First-principles data

* gallium iodate [P63], electron transport: HSE06 + SOC Seebeck coefficient at 300 K (doping 1e+18 per cm³) -580 μV/K, Seebeck coefficient at 300 K (doping 1e+19 per cm³) -385 μV/K, Seebeck coefficient at 300 K (doping 1e+20 per cm³) -208 μV/K, Seebeck coefficient at 300 K (doping 1e+21 per cm³) -42 μV/K
* BaSrTi2N4 [P4mm], electron transport: r2SCAN + SOC (remark: The undoped crystal's own electrons and holes change the coefficient by 10 μV/K or more up to 10¹⁸ per cm³ at 900 K, and the second set's often at heavier doping and lower temperature too. Those values hang on the gap, and on giving electrons and holes the same relaxation time. r2SCAN usually makes a gap too narrow. HSE06 gives these bands a gap of 1.83 eV) Seebeck coefficient at 300 K (doping 1e+18 per cm³) -459 μV/K, Seebeck coefficient at 300 K (doping 1e+19 per cm³) -261 μV/K, Seebeck coefficient at 300 K (doping 1e+20 per cm³) -77 μV/K
* SrAl2Si2 [P-3m1], valence-band holes: HSE06 + SOC Seebeck coefficient at 300 K (doping 1e+18 per cm³) -47 μV/K, Seebeck coefficient at 300 K (doping 1e+19 per cm³) -39 μV/K, Seebeck coefficient at 300 K (doping 1e+20 per cm³) 43 μV/K, Seebeck coefficient at 300 K (doping 1e+21 per cm³) 29 μV/K
* TlErS2 [R-3m], valence-band holes: r2SCAN + SOC Seebeck coefficient at 300 K (doping 1e+18 per cm³) 377 μV/K, Seebeck coefficient at 300 K (doping 1e+19 per cm³) 190 μV/K, Seebeck coefficient at 300 K (doping 1e+20 per cm³) 59 μV/K
* Sr5CaO6 [C2/m], electron transport: HSE06 + SOC Seebeck coefficient at 300 K (doping 1e+18 per cm³) -516 μV/K, Seebeck coefficient at 300 K (doping 1e+19 per cm³) -320 μV/K, Seebeck coefficient at 300 K (doping 1e+20 per cm³) -141 μV/K, Seebeck coefficient at 300 K (doping 1e+21 per cm³) -35 μV/K
* Cs2LiVS4 [Fddd], holes: HSE06 + SOC Seebeck coefficient at 300 K (doping 1e+18 per cm³) 639 μV/K, Seebeck coefficient at 300 K (doping 1e+19 per cm³) 441 μV/K, Seebeck coefficient at 300 K (doping 1e+20 per cm³) 247 μV/K, Seebeck coefficient at 300 K (doping 1e+21 per cm³) 79 μV/K
* Bi2OS2 [P4/nmm], valence-band holes: HSE06 + SOC Seebeck coefficient at 300 K (doping 1e+18 per cm³) 495 μV/K, Seebeck coefficient at 300 K (doping 1e+19 per cm³) 297 μV/K, Seebeck coefficient at 300 K (doping 1e+20 per cm³) 101 μV/K, Seebeck coefficient at 300 K (doping 1e+21 per cm³) 12 μV/K
* hexagonal zinc sulphide, valence-band holes: HSE06 + SOC Seebeck coefficient at 300 K (doping 1e+20 per cm³) 174 μV/K, Seebeck coefficient at 300 K (doping 1e+21 per cm³) 62 μV/K
* Bi2Te3 [P-3m1], holes: r2SCAN + SOC (remark: The undoped crystal's own electrons and holes change the coefficient by 10 μV/K or more up to 10¹⁹ per cm³ at 300 K, up to 10²⁰ at 600 K and up to 10²⁰ at 900 K, and the second set's often at heavier doping and lower temperature too. Those values, of which some even have their sign reversed, hang on the gap, and on giving electrons and holes the same relaxation time. r2SCAN usually makes a gap too narrow. HSE06 gives these bands a gap of 0.11 eV) Seebeck coefficient at 300 K (doping 1e+18 per cm³) 9 μV/K, Seebeck coefficient at 300 K (doping 1e+19 per cm³) 258 μV/K, Seebeck coefficient at 300 K (doping 1e+20 per cm³) 121 μV/K, Seebeck coefficient at 300 K (doping 1e+21 per cm³) 57 μV/K
* Nd4O4Se3 [Amm2], holes: r2SCAN + SOC Seebeck coefficient at 300 K (doping 1e+18 per cm³) 601 μV/K, Seebeck coefficient at 300 K (doping 1e+19 per cm³) 408 μV/K, Seebeck coefficient at 300 K (doping 1e+20 per cm³) 244 μV/K, Seebeck coefficient at 300 K (doping 1e+21 per cm³) 88 μV/K
* stannite Cu2CdGeTe4, valence-band holes: HSE06 + SOC Seebeck coefficient at 300 K (doping 1e+18 per cm³) 425 μV/K, Seebeck coefficient at 300 K (doping 1e+19 per cm³) 234 μV/K, Seebeck coefficient at 300 K (doping 1e+20 per cm³) 84 μV/K, Seebeck coefficient at 300 K (doping 1e+21 per cm³) 28 μV/K
* Ag2GeF6 [P21/c], holes: HSE06 + SOC (remark: The holes are so heavy that they may hop rather than move in bands, which the calculation assumes) Seebeck coefficient at 300 K (doping 1e+18 per cm³) 838 μV/K, Seebeck coefficient at 300 K (doping 1e+19 per cm³) 639 μV/K, Seebeck coefficient at 300 K (doping 1e+20 per cm³) 441 μV/K, Seebeck coefficient at 300 K (doping 1e+21 per cm³) 242 μV/K